Computed values

Formula; Symmetry; System; Theory; Remark; Result
HfSiO4; I41/amd; Al on Si's site next to interstitial H, charge 0, C1 symmetry, local vibrational mode: the 3rd highest of 4, a bend or wag of H across its bond to O, in a phonon gap; HSE06 at r²SCAN's lattice; its lab check passed, but had no case like this; harmonic vibrational wavenumber 784 cm^-1
2H-tungsten(IV) selenide; -; (V(Se)–H(i)) defect complex, 2H polytype, at the measured lattice, charge +1, C3v symmetry, local vibrational mode: the 2nd highest of 2, 2-fold degenerate; RPBE; -; harmonic vibrational wavenumber 801 cm^-1
c-elemental silicon; -; (N(i)–O(i)) defect complex, charge +1, Cs symmetry, local vibrational mode: the 5th highest of 6, mostly of atoms other than the defect's N and O; DFT (r2SCAN); -; harmonic vibrational wavenumber 541 cm^-1
gaseous TiFCl2; -; name: dichlorofluorotitanium; ωB97X-D3(BJ); -; "harmonic vibrational frequency of mode 1 of 6 (ascending order) 97 cm^-1; harmonic vibrational frequency of mode 2 of 6 (ascending order) 106 cm^-1; harmonic vibrational frequency of mode 3 of 6 (ascending order) 153 cm^-1; harmonic vibrational frequency of mode 4 of 6 (ascending order) 407 cm^-1; harmonic vibrational frequency of mode 5 of 6 (ascending order) 511 cm^-1; harmonic vibrational frequency of mode 6 of 6 (ascending order) 756 cm^-1"
α-cristobalite SiO2(101) with 4.9 single silanols per nm²; -; band of the umbrella of CH3 bonded to O (3 modes per cell) at the reacting site after the step O-H* + Hf(OMe)4 → O-Hf(OMe)3* + MeOH, 1.6 nm² cell; rev-vdW-DF2; "such values missed their lab check in r2SCAN+rVV10; the product may have lower forms"; harmonic vibrational frequency (intensity-weighted average) 1428 cm^-1
hydroxyl-terminated α-Al2O3(0001) (15.3 μ-OH/nm²); -; band of the O-H stretch of OH bonded to two Al (one mode per cell) at the reacting site before the step O-H* + O-MoF5* → (O)2MoF4* + HF (earlier: MoF6 binds at O-H and loses F as HF), 1.4 nm² cell; rev-vdW-DF2; such values missed their lab check in r2SCAN+rVV10; ω_harm 3725 cm^-1
hexagonal gallium mononitride; -; (Fe(Ga)–H(i)) defect complex, charge +1, C3v symmetry, local vibrational mode: the 2nd highest of 3, a bend or wag of H across its bond to N, 2-fold degenerate; DFT (r2SCAN); -; "harmonic vibrational wavenumber 809 cm^-1; harmonic vibrational frequency ω calculated with the smaller number of displacements used for comparing DFT functionals 813 cm^-1"
hydroxylated monoclinic HfO2(-111), with 2.3 terminal OH and 2.3 bridging OH per nm²; -; band of the antisymmetric deformation of CH3 bonded to C (2 modes per cell) at the reacting site after the step OH* + EtSH → SEt* + H2O, 1.3 nm² cell; rev-vdW-DF2; "such values missed their lab check in r2SCAN+rVV10; the product may have lower forms"; harmonic vibrational frequency (intensity-weighted average) 1427 cm^-1
4H-carborundum; P63mc; (Ti(Si)–C(i)) defect complex, 4H polytype, charge -2, Cs symmetry, local vibrational mode: the 2nd highest of 2, mainly a stretch of Si-C; HSE06 at r²SCAN's lattice; -; harmonic vibrational wavenumber 1052 cm^-1
β-Si3N4(0001) with surface densities of 6.0 nm⁻² for NH2 and 6.0 nm⁻² for NH; -; band of the umbrella of CH3 bonded to Si (3 modes per cell) at the reacting site after the step N-H* + SiMe3Cl → N-SiMe3* + HCl, 1.5 nm² cell; DFT (PBEsol); "such values missed their lab check in r2SCAN+rVV10; the product may have lower forms"; harmonic vibrational frequency (intensity-weighted average) 1198 cm^-1
Ge(100)-(2×1) surface made up of H–Ge–Ge–OH dimers with all OH groups on one side of the row; -; band of the O-H stretch of OH bonded to Ge (2 modes per cell) at the reacting site before the step O-H* + Hf(NMe2)4 → O-Hf(NMe2)3* + HNMe2, 1.3 nm² cell; rev-vdW-DF2; -; harmonic vibrational frequency (intensity-weighted average) 3623 cm^-1
(10-10) surface of AlN with one NH2 group bonded to each outermost aluminum and one hydrogen atom to each outermost nitrogen; -; band of the scissor of NH2 bonded to Al (4 modes per cell) at the reacting site after the step N-H* + HfCl4 → N-HfCl3* + HCl, 0.9 nm² cell; r²SCAN+rVV10; "noisy force constants; the product may have lower forms"; "harmonic vibrational frequency (intensity-weighted average) 1582 cm^-1; ν̃_harm with H replaced by ²H 1166 cm^-1"
gaseous SF3⁻; -; singlet, anion of: sulfur trifluoride; ωB97X-D3(BJ); -; "harmonic vibrational frequency of mode 1 of 6 (ascending order) 282 cm^-1; harmonic vibrational frequency of mode 2 of 6 (ascending order) 301 cm^-1; harmonic vibrational frequency of mode 3 of 6 (ascending order) 382 cm^-1; harmonic vibrational frequency of mode 4 of 6 (ascending order) 444 cm^-1; harmonic vibrational frequency of mode 5 of 6 (ascending order) 485 cm^-1; harmonic vibrational frequency of mode 6 of 6 (ascending order) 763 cm^-1"
fluorinated bixbyite In2O3(111), with 10.1 F per nm²; -; band of the In-F stretch of F bonded to In (one mode per cell), 1.8 nm² cell; rev-vdW-DF2; "such values missed their lab check in r2SCAN+rVV10; one of several forms of this termination"; ω_harm 540 cm^-1
monoclinic ZrO2; P21/c; interstitial H next to interstitial O, charge -1, C1 symmetry, local vibrational mode: the highest of 3, mainly a stretch of O-H; PBEsol at r²SCAN's lattice; -; harmonic vibrational wavenumber 3450 cm^-1